Hf5Mn4Fe (P4/mmm) was studied in r2SCAN + SOC, where its Fe orbital moment for magnetization along the c axis equals 0.016 μB and its Fe orbital moment for magnetization along the a axis equals 0.003 μB.